Simulation summary

* ordered PdSe0.25S0.75 (space group P-1, triclinic): r2SCAN volume 18 Å³ per atom
* Ti8MnWCo2 (space group C2/m): MACE-MPA-0 (machine-learned potential) volume 15 Å³ per atom
* LiCuAg2Cl4 (space group I-42m, tetragonal): SOGGA volume 22 Å³ per atom
* Ni5O8 (space group C2/m, monoclinic): HSE06 (remark: not the ground state) volume 9 Å³ per atom
* CuAgAs2O4 (space group P1): r2SCAN volume 16 Å³ per atom
* TaNi2Ge3 (space group P4/mmm, tetragonal): BEEF-vdW volume 15 Å³ per atom
* HfRhCoGa (space group F-43m, cubic): PBEsol volume 14 Å³ per atom
* RbVCl6 (space group C2/m, monoclinic): PET-OMat-S (machine-learned potential) (remark: doubtful: it relaxed to a cell whose proportions differ from the given one's by over 8%) volume 32 Å³ per atom
* MgLa2SnO6 (space group R-3): MACE-MPA-0 (machine-learned potential) volume 13 Å³ per atom
* AgCu8 (space group C2/m, monoclinic): PET-MAD-S 1.6 (machine-learned potential) volume 12 Å³ per atom
* TaAl (space group P63/mmc, hexagonal): PET-MAD-S 1.6 (machine-learned potential) volume 17 Å³ per atom
* Mg2Pt (space group I4/mcm, tetragonal): PBEsol volume 19 Å³ per atom